DFT results

PBEsol ΔSCF on r2SCAN geometries gives the bismuth–tin complex (BiGe–SnGe) in diamond-cubic Ge (Fd-3m, no. 227) (at the measured lattice, charge +1, atom: Ge with 3 Ge at 2.43 to 2.44 Å and 1 Bi at 2.67 Å, 2.7 Å from the defect) (remark: such values missed their lab check; one k-point can split like atoms by about 0.3 eV) a Ge 2p core-level binding energy shift from the defect-free crystal of 0.32 eV. HSE06 ΔSCF on r2SCAN geometries gives the germanium–hafnium complex (GeY–HfY) in cubic Y2O3 (Ia-3, no. 206) (charge -2, on the Y site with 6 O at 2.28 Å and the Y site with 6 O at 2.25 to 2.33 Å, atom: Ge with 2 O at 2.00 to 2.04 Å, part of the defect) (remark: such values missed their lab check) a Ge 2p core-level shift with respect to Ge_Y in the +1 charge state of -4.01 eV. HSE06 ΔSCF predicts that a Ge atom (bonded to 2 Si at 2.45 to 2.46 Å and 1 Ge at 2.53 Å; 0.0 Å from the defect's centre; 0.7 Å into the Si0.5Ge0.5 from the interface) at a Ge dangling bond (backed by two Si and one Ge) (charge -1; 0.7 Å into the Si0.5Ge0.5 from the interface) in a stack of SiO2/Si0.5Ge0.5(001) stack (unstrained substrate) (remark: atoms' shifts narrowly missed their lab check; one small model of the interface; the alloy is an ordered stand-in) has a Ge 2p BE shift (reference: mean line position inside defect-free Si0.5Ge0.5) of -1.19 eV. HSE06 ΔSCF predicts that a Ge atom (bonded to 1 H at 1.67 Å, 2 Si at 2.37 Å and 1 Ge at 2.41 Å; bonded to the added H; 5.9 Å into the Si0.75Ge0.25 from the interface) at interstitial H (charge +1; 6.8 Å into the Si0.75Ge0.25 from the interface) in a stack of film of SiO2 on (001) Si0.75Ge0.25 fully strained to Si (remark: atoms' shifts narrowly missed their lab check; one small model of the interface; the alloy is an ordered stand-in) has a ΔE_B(Ge 2p) relative to the same atom in the defect-free system of 1.06 eV.